Task: estimate the PBEsol result for cubic aluminum phosphide.
Answer: volume 20.4 Å³ per atom

Q: What does rSCAN give for a neutral As-on-Sn antisite defect (As(Sn)) in chalcopyrite cadmium tin arsenide (space group I-42d) (32-atom supercell, referenced to the pure elements) (remark: doubtful: it includes the strain energy of another functional's geometry)?
A: The defect formation energy is 1.26 eV.

Task: estimate the PBEsol result for the (11-20) Li4NCl surface (space group R-3m) (slab thickness = 5.4 Å).
Answer: surface energy 0.56 J/m²

Task: estimate the PBEsol result for the (0001) surface plane of W-Rh compound WRh3 (space group P6_3/mmc) (slab thickness = 8.7 Å).
Answer: mean distance to the nearest neighbour 2.582 Å, distance between the film's outermost nuclei 6.479 Å and shortest distance between two atoms 2.573 Å

Q: What does RPBE give for a neutral vacancy on the Zn sublattice (V(Zn)) in zinc metasilicate (space group Imm2) (supercell of 30 atoms)?
A: The net spin moment of the cell is 2 μB and the largest spin moment on one atom is 0.259 μB.

Task: estimate the PBE result for H substituting for O in MnO2 (space group P42nm) (1 in 24).
Answer: lattice constant a 4.441 Å, lattice constant c 2.858 Å, mean distance from the doped site to its 3 nearest neighbours 1.926 Å and change in volume per atom 0.077 %

Task: estimate the PBEsol result for rutile CrO2 (space group P42/mnm) (remark: doubtful: the average over energy may be far from the value at the Fermi level itself, and can even change the other way).
Answer: spin polarisation near the Fermi level 96.59 %

Task: estimate the PBEsol result for InVC2 (space group R3m).
Answer: hole mass (harmonic mean over directions) 0.800 m_e, shear modulus (Hill average) 46.75 GPa, Young's modulus (Hill average) 126.9 GPa, elastic constant C11 231.8 GPa and elastic constant C12 129.2 GPa

Q: What does PET-OMat-S (machine-learned potential) give for Li4ScNbN4 (space group P2/m)?
A: The energy of formation is -1.03 eV per atom.

Task: estimate the PET-MAD-S 1.6+D3(BJ) (machine-learned potential) result for LiBiI4 (space group Imma).
Answer: elastic Debye temperature 122.2 K

Task: estimate the r2SCAN result for the (110) chalcopyrite BeSiAs2 surface (space group I-42d) (slab thickness = 11.3 Å).
Answer: ionization potential 5.44 eV

Task: estimate the r2SCAN result for a C atom occupying a H lattice site (C(H)) in fluorite-type lutetium dihydride (space group Fm-3m) (on 1 of 16 sublattice sites).
Answer: density of states within about 0.4 eV of the Fermi level 0.130 states/eV per atom

Task: estimate the PBEsol result for the (100) zirconium titanate surface (space group C2/m) (slab thickness = 6.1 Å).
Answer: surface energy 0.52 J/m²

Q: What does PBEsol give for GeSc2Te4 (space group I-4m2) (remark: doubtful: it includes the strain energy of another functional's geometry)?
A: The energy of formation is -0.81 eV per atom.

Task: estimate the PBEsol result for a neutral vacancy on the Se sublattice (V(Se)) (next to 3 Ti) in TiPtSe4 (titanium platinum selenide) (space group P-3m1) (24-atom supercell, referenced to the pure elements) (remark: doubtful: it includes the strain energy of another functional's geometry).
Answer: defect formation energy 2.69 eV

Task: estimate the rSCAN result for the Rh-Al compound Rh3Al (space group P6_3/mmc).
Answer: density of states within about 0.4 eV of the Fermi level 0.841 states/eV per atom